Calculated properties

According to r2SCAN+rVV10, a neutral Pb atom on Si's site in H-covered Si(001)-2×1, strained by −3.0% in its plane (2.22 nm² cell) has a mean length of the Pb atom's bonds to the host (in the sixth atomic layer) of 2.55 Å and a mean length of the Pb atom's bonds to the host (in the ninth atomic layer) of 2.54 Å.

At the r2SCAN-D4//ωB97X-D3(BJ) level, the gas-phase dissociative ionization e⁻ + EtPO3H2 → CH3CHP(O)(OH)2⁺ (rearranged) + H + 2 e⁻ (parent molecule: ethylphosphonic acid) (remark: not checked against measurements) shows a thermochemical threshold energy at 0 K of 10.55 eV.

According to ωB97M-V//PBE0-D3(BJ), the gas-phase reaction CH3CH2C(O)CHCHCCH → CHCCHCHCO + C2H5 has a reaction enthalpy at 298 K of 314.3 kJ/mol.

According to r2SCAN on r2SCAN+rVV10 geometries, a surface O atom (bonded to H and Hf, and to Al of the adsorbate; 0.1 Å above the adsorbate-free surface's top heavy atom) beside the adsorbed product of the step O-H* + AlEt3 → O-AlEt2* + C2H6 on hydroxylated monoclinic HfO2(-111) surface (2.3 terminal OH/nm², 2.3 bridging OH/nm²) (coverage 0.76 per nm²) (remark: the product may have lower forms) has a Bader charge of O (ground state) of -1.41 e and a Bader charge of O (with the core hole, counting its charge) of -0.88 e.